{"compound": "Cd2SSe", "space_group": "Cm, monoclinic", "system": "shear strain of +1.5% between the [100] and [010] directions", "method": "r²SCAN", "mean electron mass [m_e]": 0.12}